Calculated properties

Formula & Case & Theory & Remark & Segregation energy from an interstitial site in bulk NiSi2 (negative if bound) [eV] \\
\hline
interstitial O at the Σ3 (111)[1-10] symmetric tilt grain boundary in fluorite NiSi2 & most favorable interstitial site, 1 solute per 0.88 nm² of boundary & r²SCAN & not checked against measurements & -1.72 \\